DFT results

crystal & space group & functional & result \\
\hline
Fe$_{8}$SiO$_{12}$ & P2$_{1}$/m, No. 11 & r²SCAN+U & principal EFG component V$_{zz}$ at the Si site 0.74 ×10²¹ V/m²; EFG asymmetry (Si) 0.07 \\
BaIn$_{2}$CrF$_{8}$ & P$\bar{1}$, No. 2 & r²SCAN+U & principal EFG component V$_{zz}$ at the Ba site -7.31 ×10²¹ V/m²; EFG asymmetry (Ba) 0.17; magnitude of the Ba quadrupole coupling constant 41.7 MHz; highest-frequency Ba NQR line 21.0 MHz; principal EFG component V$_{zz}$ at the In site -23.7 ×10²¹ V/m²; EFG asymmetry (In) 0.28 \\
CaScGe & P4/nmm, No. 129 & r²SCAN & principal EFG component V$_{zz}$ at the Ca site -1.16 ×10²¹ V/m²; EFG asymmetry (Ca) 0.00; magnitude of the Ca quadrupole coupling constant 1.14 MHz; highest-frequency Ca NQR line 0.245 MHz; principal EFG component V$_{zz}$ at the Sc site 0.66 ×10²¹ V/m²; EFG asymmetry (Sc) 0.00 \\
Bi2NiRuO6 & P21/c, monoclinic & r²SCAN+U & principal EFG component V$_{zz}$ at the Bi site -22.4 ×10²¹ V/m²; EFG asymmetry (Bi) 0.26; magnitude of the Bi quadrupole coupling constant 229 MHz; highest-frequency Bi NQR line 37.9 MHz; principal EFG component V$_{zz}$ at the Ni site 3.25 ×10²¹ V/m²; EFG asymmetry (Ni) 0.22 \\
C$_{30}$H$_{32}$Cl$_{2}$Cu$_{2}$N$_{6}$O$_{2}$S$_{2}$ & C2/m, No. 12 & r²SCAN+rVV10 & principal EFG component V$_{zz}$ at the Cu site 6.97 ×10²¹ V/m²; EFG asymmetry (Cu) 0.76; magnitude of the Cu quadrupole coupling constant 37.1 MHz; highest-frequency Cu NQR line 20.3 MHz; principal EFG component V$_{zz}$ at the O site 16.1 ×10²¹ V/m²; EFG asymmetry (O) 0.34 \\
Cs$_{2}$Au$_{2}$ZrTe$_{4}$ & C222, No. 21 & r²SCAN+rVV10 & principal EFG component V$_{zz}$ at the Cs site -3.77 ×10²¹ V/m²; EFG asymmetry (Cs) 0.09; magnitude of the Cs quadrupole coupling constant 0.312 MHz; highest-frequency Cs NQR line 0.067 MHz; principal EFG component V$_{zz}$ at the Zr site 1.17 ×10²¹ V/m²; EFG asymmetry (Zr) 0.09 \\
Co$_{2}$FeAl & P4/mmm, No. 123 & r²SCAN & principal EFG component V$_{zz}$ at the Co site -0.85 ×10²¹ V/m²; EFG asymmetry (Co) 0.81; magnitude of the Co quadrupole coupling constant 8.64 MHz; highest-frequency Co NQR line 1.72 MHz; principal EFG component V$_{zz}$ at the Fe site -1.38 ×10²¹ V/m²; EFG asymmetry (Fe) 0.00 \\
Y2NiPtGa4 & Amm2 & r²SCAN & principal EFG component V$_{zz}$ at the Ni site 3.08 ×10²¹ V/m²; EFG asymmetry (Ni) 0.48; magnitude of the Ni quadrupole coupling constant 12.1 MHz; highest-frequency Ni NQR line 6.25 MHz \\
BaThTe$_{4}$ & C2/m, No. 12 & r²SCAN+rVV10 & principal EFG component V$_{zz}$ at the Ba site 2.79 ×10²¹ V/m²; EFG asymmetry (Ba) 0.62; magnitude of the Ba quadrupole coupling constant 15.9 MHz; highest-frequency Ba NQR line 8.46 MHz; principal EFG component V$_{zz}$ at the Th site 9.98 ×10²¹ V/m²; EFG asymmetry (Th) 0.97 \\
TiAsSe4 & C2/m & r²SCAN+rVV10 & principal EFG component V$_{zz}$ at the Ti site -1.55 ×10²¹ V/m²; EFG asymmetry (Ti) 0.49; magnitude of the Ti quadrupole coupling constant 9.24 MHz; highest-frequency Ti NQR line 1.93 MHz; principal EFG component V$_{zz}$ at the As site 3.69 ×10²¹ V/m²; EFG asymmetry (As) 0.43 \\
MgNiP$_{4}$O$_{12}$ & C2/c, No. 15 & r²SCAN+U & principal EFG component V$_{zz}$ at the Mg site 0.68 ×10²¹ V/m²; EFG asymmetry (Mg) 0.41; magnitude of the Mg quadrupole coupling constant 3.28 MHz; highest-frequency Mg NQR line 0.955 MHz; principal EFG component V$_{zz}$ at the Ni site -2.56 ×10²¹ V/m²; EFG asymmetry (Ni) 0.04 \\
BaCuAl$_{6}$ & P4/mmm, No. 123 & r²SCAN & principal EFG component V$_{zz}$ at the Ba site 3.89 ×10²¹ V/m²; EFG asymmetry (Ba) 0.00; magnitude of the Ba quadrupole coupling constant 22.2 MHz; highest-frequency Ba NQR line 11.1 MHz; principal EFG component V$_{zz}$ at the Cu site 0.43 ×10²¹ V/m²; EFG asymmetry (Cu) 0.00 \\
Ba3YIn4 & P4/mmm & r²SCAN & principal EFG component V$_{zz}$ at the Y site 5.71 ×10²¹ V/m²; EFG asymmetry (Y) 0.00 \\
La2Pd3GaAs4 & P-4m2 & r²SCAN & principal EFG component V$_{zz}$ at the La site 1.27 ×10²¹ V/m²; EFG asymmetry (La) 0.53; magnitude of the La quadrupole coupling constant 6.32 MHz; highest-frequency La NQR line 1.31 MHz; principal EFG component V$_{zz}$ at the Ga site -6.58 ×10²¹ V/m²; EFG asymmetry (Ga) 0.00 \\
La$_{2}$Ir$_{3}$PtAl$_{4}$ & P$\bar{4}$m2, No. 115 & r²SCAN & principal EFG component V$_{zz}$ at the La site 3.49 ×10²¹ V/m²; EFG asymmetry (La) 0.15; magnitude of the La quadrupole coupling constant 17.4 MHz; highest-frequency La NQR line 3.72 MHz \\
Hf$_{4}$ZnC$_{2}$S & P$\bar{6}$m2, No. 187 & r²SCAN & principal EFG component V$_{zz}$ at the Zn site -12.5 ×10²¹ V/m²; EFG asymmetry (Zn) 0.00; magnitude of the Zn quadrupole coupling constant 36.7 MHz; highest-frequency Zn NQR line 11.0 MHz; principal EFG component V$_{zz}$ at the C site 0.30 ×10²¹ V/m²; EFG asymmetry (C) 0.00 \\
K$_{3}$TmBi$_{2}$S$_{6}$ & C2/m, No. 12 & r²SCAN+rVV10 & principal EFG component V$_{zz}$ at the Bi site -0.90 ×10²¹ V/m²; EFG asymmetry (Bi) 0.01; magnitude of the Bi quadrupole coupling constant 9.20 MHz; highest-frequency Bi NQR line 1.53 MHz \\
DyNbO4 & C2/c & r²SCAN & principal EFG component V$_{zz}$ at the Nb site -9.94 ×10²¹ V/m²; EFG asymmetry (Nb) 0.50; magnitude of the Nb quadrupole coupling constant 76.9 MHz; highest-frequency Nb NQR line 12.6 MHz \\
MoAlB$_{4}$ & Immm, No. 71 & r²SCAN & principal EFG component V$_{zz}$ at the Mo site 2.99 ×10²¹ V/m²; EFG asymmetry (Mo) 0.17; magnitude of the Mo quadrupole coupling constant 1.59 MHz; highest-frequency Mo NQR line 0.474 MHz; principal EFG component V$_{zz}$ at the Al site 0.95 ×10²¹ V/m²; EFG asymmetry (Al) 0.40 \\
Nb$_{6}$MoFe & I4/mmm, No. 139 & r²SCAN & principal EFG component V$_{zz}$ at the Mo site -8.61 ×10²¹ V/m²; EFG asymmetry (Mo) 0.02; magnitude of the Mo quadrupole coupling constant 4.58 MHz; highest-frequency Mo NQR line 1.37 MHz; principal EFG component V$_{zz}$ at the Fe site -0.57 ×10²¹ V/m²; EFG asymmetry (Fe) 0.21 \\
ScZr$_{5}$Ir$_{6}$ & C2/m, No. 12 & r²SCAN & principal EFG component V$_{zz}$ at the Sc site -1.52 ×10²¹ V/m²; EFG asymmetry (Sc) 0.17; magnitude of the Sc quadrupole coupling constant 8.10 MHz; highest-frequency Sc NQR line 1.73 MHz \\
hafnium titanate & I$\bar{4}$m2, No. 119 & r²SCAN & principal EFG component V$_{zz}$ at the Hf site 11.4 ×10²¹ V/m²; EFG asymmetry (Hf) 0.00; magnitude of the Hf quadrupole coupling constant 925 MHz; highest-frequency Hf NQR line 198 MHz; principal EFG component V$_{zz}$ at the Ti site -0.75 ×10²¹ V/m²; EFG asymmetry (Ti) 0.00 \\
Y3Ni2PdAl3 & P-62m & r²SCAN & principal EFG component V$_{zz}$ at the Pd site 2.15 ×10²¹ V/m²; EFG asymmetry (Pd) 0.00; magnitude of the Pd quadrupole coupling constant 34.2 MHz; highest-frequency Pd NQR line 10.3 MHz; principal EFG component V$_{zz}$ at the Al site -0.10 ×10²¹ V/m²; EFG asymmetry (Al) 0.22 \\
RbHgF$_{5}$ & C2/m, No. 12 & r²SCAN & principal EFG component V$_{zz}$ at the Rb site -2.96 ×10²¹ V/m²; EFG asymmetry (Rb) 0.61; magnitude of the Rb quadrupole coupling constant 9.55 MHz; highest-frequency Rb NQR line 5.06 MHz \\